Simulation summary

DD-PBE0 on HSE06 geometries gives the S(N)–S(N) center in wurtzite AlN (space group P63mc, no. 186) (charge -1, spin 1/2, about Cs symmetry, nucleus: N with 4 Al at 1.85 to 1.91 Å, 3.25 Å from the atom with the most spin) a ¹⁴N Fermi contact hyperfine constant of 32.0 MHz, a dipolar hyperfine coupling T of ¹⁴N (A∥ = A_iso + 2T) of 2.21 MHz, a CQ(¹⁴N) of -0.25 MHz and a Voronoi spin population of the atom of 0.062 electrons.